Computed values

| formula | symmetry | system | method | remark | result |
|---|---|---|---|---|---|
| Hf$_3$TiN$_4$ | No. 166 | ε$_{biax}$ = +1% in the (0001) plane | GGA-PBE | - | density of states within about 0.2 eV of the Fermi level 0.319 states/eV per atom |
| fluorite-type PtAl$_2$ | No. 225 | in the PtGa$_2$ lattice | GGA-PBEsol | - | density of states within about 0.2 eV of the Fermi level 0.395 states/eV per atom; mean Fermi velocity 10.00 10⁵ m/s; shear modulus (Hill average) 40.90 GPa; Young's modulus (Hill average) 111.1 GPa; elastic constant C11 176.1 GPa; elastic constant C12 107.6 GPa |
| MoRe$_6$Co | No. 187 | +3% biaxial strain parallel to (11-20), zero out-of-plane strain | WC | doubtful: the average over energy may be far from the value at the Fermi level itself, and can even change the other way | density of states within about 0.2 eV of the Fermi level 0.923 states/eV per atom |
| Fe$_2$CoNiB$_4$ | No. 6 | ε$_{biax}$ = +3% in the (010) plane | GGA-PBEsol | - | density of states within about 0.2 eV of the Fermi level 0.438 states/eV per atom; spin polarisation near the Fermi level -45.04 %; largest spin moment on one atom 0.877 μB; mean in-plane stress, positive in tension 11.67 GPa |